1. NiFeHTeO6 (space group P21): r2SCANh net spin moment 0.0 μB per atom
2. orthorhombic cobalt ditelluride (120) surface: r2SCAN meta-GGA electron work function 4.9 eV
3. Ho2CrO5 (space group Pnma), double counting: fixed, kelvin: 600: PBEsol+DMFT at 600 K with a fixed double counting, paramagnetic (remark: 4f moments left out) largest screened local moment along one axis from paramagnetic DMFT 2.00 Bohr magnetons, largest equal-time local moment along one axis in DMFT 2.34 Bohr magnetons
4. Ag₃PdGaO₄ (space group P2₁/m, #11): r2SCAN meta-GGA volume per atom 13 Å3/atom
5. double perovskite CaMnTi₂O₆ (space group P4₂mc, #105): r2SCAN+U calculated density 4.41 g/cc, decomposition energy ΔEd (compound minus competing phases) 14 meV/atom
6. CaSn2O4 (space group Imma): r2SCAN meta-GGA elastic shear modulus 19 GPa, E-modulus 53 GPa
7. La4YTi4N10 (space group Cm): r2SCAN meta-GGA calculated density 5.94 g/cc, decomposition energy ΔEd (compound minus competing phases) 53 meV/atom, cohesive energy (E_coh) 6.24 eV per atom, DOS at the Fermi level 0.17 per eV per atom
8. GaSn₂Sb (space group I-42m, #121): r2SCAN+rVV10 heat of formation -0.1 eV per atom
9. Mn₃Co₂Ge₅ (space group P2₁2₁2₁, #19): r2SCAN meta-GGA net spin moment 0.0 μB per atom
10. zinc thiogallate (111) surface (space group Fd-3m, #227): r2SCAN meta-GGA (remark: may be polar) surface energy σ 0.9 J/m²
11. CrWN2 (space group Amm2): r2SCAN meta-GGA incompressibility 276 GPa
12. Al₂VO₄ (space group P-3m1, #164): r2SCAN+U incompressibility 210 GPa